First-principles data

Q: What does ωB97M-V//PBE0-D3(BJ) give for the gas-phase reaction La(OiPr)3 + H2O → La(OH)(OiPr)2 + iPrOH (remark: not checked against measurements)?
A: The ΔrH(298 K) is 6.4 kJ mol⁻¹, the reaction free energy at 298 K and 1 bar is -4 kJ mol⁻¹, the reaction free energy at 500 K and 1 bar is -13 kJ mol⁻¹ and the reaction free energy at 700 K and 1 bar is -23 kJ mol⁻¹.

Task: estimate the r2SCAN-D4//ωB97X-D3(BJ) result for the gas-phase conversion of SiH2I2 to SiHI2NHNH2 via protonolysis by N2H4 with release of H2.
Answer: reaction enthalpy ΔHr (298 K) -64.3 kJ mol⁻¹

Task: estimate the PW6B95-D3(BJ)//ωB97X-D3(BJ) result for gas-phase ligand exchange between RhCl3 and AlI3 to form RhCl2I and AlClI2 (remark: not checked against measurements; a ground state's spin is unsure).
Answer: reaction enthalpy ΔHr (298 K) -74.7 kJ mol⁻¹

Task: estimate the PBE0-D3(BJ) result for the gas-phase reaction Ti(OiPr)4 → Ti(OH)(OiPr)3 + propene (remark: not checked against measurements).
Answer: ΔrH(298 K) 81.7 kJ mol⁻¹ and ΔS of reaction at T = 298 K and p = 1 bar 190 J/(mol K)

Q: What does r2SCAN-D4//PBE0-D3(BJ) give for the gas-phase reaction MoHBr3 → MoBr2 + HBr (remark: not checked against measurements)?
A: The ΔrH(298 K) is 217.9 kJ mol⁻¹.

Q: What does r2SCAN-D4//ωB97X-D3(BJ) give for the gas-phase ligand exchange Al(N(CH3)2)3 + BH3 → AlH(N(CH3)2)2 + BH2N(CH3)2 (remark: not checked against measurements)?
A: The reaction enthalpy ΔHr (298 K) is -93.5 kJ mol⁻¹.

Q: What does PBE0-D3(BJ) give for the gas-phase reaction Al(iPr-amd)(CH3)2 → Al(iPr-amd) + C2H6 (iPr-amd: N,N'-diisopropylacetamidinate) (remark: not checked against measurements)?
A: The heat of reaction, ΔH, at 298 K is 192.0 kJ mol⁻¹ and the molar reaction entropy at 298 K, 1 bar is 144 J/(mol K).

Task: estimate the PBE0-D3(BJ)//ωB97X-D3(BJ) result for the gas-phase conversion of AlH(CH3)2 to Al(CH3)2(OOH) via protonolysis by H2O2 with release of H2.
Answer: reaction enthalpy ΔHr (298 K) -134.7 kJ mol⁻¹

Task: estimate the PW6B95-D3(BJ)//ωB97X-D3(BJ) result for the insertion ZrF4(g) + SiCl2(g) → Zr(SiCl2F)F3(g) (remark: the same calculation in ωB97M-V missed its lab check on transition metals' reaction enthalpies).
Answer: reaction enthalpy ΔHr (298 K) -59.9 kJ mol⁻¹

Task: estimate the optB88-vdW//PBE0-D3(BJ) result for the gas-phase reaction WOF2 → WOF + F.
Answer: heat of reaction, ΔH, at 298 K 619.8 kJ mol⁻¹

Q: What does rev-vdW-DF2//PBE0-D3(BJ) give for the gas-phase reaction CH2CHCHCHCCH → CH2CCHCHCCH + H?
A: The heat of reaction, ΔH, at 298 K is 384.7 kJ mol⁻¹.

Q: What does r2SCAN-D4//PBE0-D3(BJ) give for the gas-phase reaction Sc(Me-amd)Cp2 → ScHCp2 + CH3NC(CH3)NCH2 (Me-amd: N,N'-dimethylacetamidinate) (remark: not checked against measurements)?
A: The heat of reaction, ΔH, at 298 K is 334.7 kJ mol⁻¹.

Task: estimate the CCSD(T)//ωB97X-D3(BJ) result for the vapor-phase conversion of IrCl3 into IrHCl4 via HCl oxidative addition (remark: the same calculation in ωB97M-V missed its lab check on transition metals' reaction enthalpies; strong spin-orbit coupling is left out).
Answer: reaction enthalpy ΔHr (298 K) -23.8 kJ mol⁻¹

Q: What does PW6B95-D3(BJ)//ωB97X-D3(BJ) give for the gas-phase reaction Al(CH3)3 + SiCl(OSiH3)3 → Al(CH3)2Cl + Si(CH3)(OSiH3)3 (second reactant: a molecular model of a chloride; surface modeled: silica) (remark: not checked against measurements)?
A: The reaction enthalpy ΔHr (298 K) is -85.0 kJ mol⁻¹.

Q: What does r2SCAN-D4//ωB97X-D3(BJ) give for the gas-phase protolysis SiHCl3 + CH3CH(CH3)OH → SiCl3OCH(CH3)2 + H2?
A: The reaction enthalpy ΔHr (298 K) is -113.6 kJ mol⁻¹.

Task: estimate the PW6B95-D3(BJ)//ωB97X-D3(BJ) result for the gas-phase conversion of AlCl3 to Al(SiCl3)Cl2 via silylation by SiHCl3 with release of HCl (remark: not checked against measurements).
Answer: reaction enthalpy ΔHr (298 K) 140.8 kJ mol⁻¹

Q: What does r2SCAN-D4//PBE0-D3(BJ) give for the gas-phase reaction Sc(iBu)3 → ScH(iBu)2 + Me2C=CH2 (remark: not checked against measurements)?
A: The ΔrH(298 K) is 106.7 kJ mol⁻¹.

Task: estimate the CCSD(T)//ωB97X-D3(BJ) result for TiCl4 + (CH3)3CNH2 → Ti((CH3)3CNH)Cl3 + HCl (protonolysis, gas phase) (remark: the same calculation in ωB97M-V missed its lab check on transition metals' reaction enthalpies).
Answer: reaction enthalpy ΔHr (298 K) 27.8 kJ mol⁻¹

Q: What does r2SCAN-D4//PBE0-D3(BJ) give for the gas-phase reaction Ga(hfac)3 + H2O → Ga(OH)(hfac)2 + Hhfac (hfac: hexafluoroacetylacetonato) (remark: not checked against measurements)?
A: The ΔrH(298 K) is 85.7 kJ mol⁻¹.

Task: estimate the PW6B95-D3(BJ)//ωB97X-D3(BJ) result for the gas-phase reaction Si(CH3)3(N(CH3)2) + Si(NH2)4 → Si(CH3)3(NH2) + Si(NH2)3(N(CH3)2) (second reactant: a molecular model of an amino group; surface modeled: silicon nitride) (remark: not checked against measurements).
Answer: reaction enthalpy ΔHr (298 K) 1.9 kJ mol⁻¹

Task: estimate the PBE0-D3(BJ)//ωB97X-D3(BJ) result for gas-phase ligand exchange between Nb(CH3O)5 and Al(CH3)3 to form Nb(CH3O)4(CH3) and Al(CH3O)(CH3)2 (remark: not checked against measurements).
Answer: reaction enthalpy ΔHr (298 K) -5.9 kJ mol⁻¹

Q: What does ωB97M-V//PBE0-D3(BJ) give for the gas-phase reaction Hf(NiPr2)(OMe)3 → Hf(NHiPr)(OMe)3 + propene (remark: not checked against measurements)?
A: The ΔrH(298 K) is 69.6 kJ mol⁻¹, the reaction free energy at 298 K and 1 bar is 10 kJ mol⁻¹, the reaction free energy at 500 K and 1 bar is -31 kJ mol⁻¹ and the reaction free energy at 700 K and 1 bar is -71 kJ mol⁻¹.

Task: estimate the ωB97M-V//PBE0-D3(BJ) result for the gas-phase reaction SiMe(NMe2)3 + NH3 → Si(NH2)(NMe2)3 + CH4.
Answer: ΔrH(298 K) -66.6 kJ mol⁻¹, reaction free energy at 298 K and 1 bar -65 kJ mol⁻¹, reaction free energy at 500 K and 1 bar -64 kJ mol⁻¹ and reaction free energy at 700 K and 1 bar -63 kJ mol⁻¹

Task: estimate the r2SCAN+rVV10//PBE0-D3(BJ) result for the gas-phase reaction CpH → Cp + H.
Answer: heat of reaction, ΔH, at 298 K 325.2 kJ mol⁻¹

Q: What does r2SCAN-D4//ωB97X-D3(BJ) give for gas-phase ligand exchange between PtCl2(CO)2 and Si2H6 to form PtHCl(CO)2 and SiH3SiH2Cl (remark: not checked against measurements)?
A: The reaction enthalpy ΔHr (298 K) is -55.4 kJ mol⁻¹.

Task: estimate the ωB97M(2)//PBE0-D3(BJ) result for the gas-phase reaction GeMe3(OtBu) → GeMe3(OH) + Me2C=CH2 (remark: not checked against measurements).
Answer: ΔrH(298 K) 59.2 kJ mol⁻¹

Task: estimate the r2SCAN+rVV10//PBE0-D3(BJ) result for the gas-phase reaction CHCCHCHCCH → CHCCHCHCC + H (remark: not checked against measurements).
Answer: heat of reaction, ΔH, at 298 K 508.8 kJ mol⁻¹

Task: estimate the PBE0-D3(BJ) result for the gas-phase reaction CH3CH2CH2CH3 → CH3CHCHCH3 + H2 (remark: not checked against measurements).
Answer: heat of reaction, ΔH, at 298 K 129.0 kJ mol⁻¹ and molar reaction entropy at 298 K, 1 bar 123 J/(mol K)

Task: estimate the ωB97M-V//ωB97X-D3(BJ) result for the gas-phase protolysis Ir(MeCp)(chd) + HCl → Ir(chd)Cl + MeCpH (MeCpH: 1-methylcyclopentadiene, chd: 1,3-cyclohexadiene) (remark: this method missed its lab check on transition metals' reaction enthalpies).
Answer: reaction enthalpy ΔHr (298 K) 109.7 kJ mol⁻¹, Gibbs free energy of reaction at 100 °C and 1 bar 89.7 kJ mol⁻¹, Gibbs free energy of reaction at 200 °C and 1 bar 84.6 kJ mol⁻¹, Gibbs free energy of reaction at 300 °C and 1 bar 79.7 kJ mol⁻¹ and Gibbs free energy of reaction at 400 °C and 1 bar 74.9 kJ mol⁻¹

Q: What does r2SCAN-D4//PBE0-D3(BJ) give for the gas-phase reaction Mo(NEtMe)6 + NH3 → Mo(NH2)(NEtMe)5 + HNEtMe (remark: not checked against measurements)?
A: The ΔrH(298 K) is 1.1 kJ mol⁻¹.

Q: What does ωB97M-V//PBE0-D3(BJ) give for the gas-phase reaction TaCp(CO)4 → TaCp(CO)3 + CO (remark: not checked against measurements; a ground state's spin is unsure)?
A: The heat of reaction, ΔH, at 298 K is 178.3 kJ mol⁻¹.

Q: What does CCSD(T)//ωB97X-D3(BJ) give for the gas-phase ligand exchange MoCl5 + AlI3 → MoCl4I + AlClI2 (remark: not checked against measurements)?
A: The reaction enthalpy ΔHr (298 K) is -27.5 kJ mol⁻¹.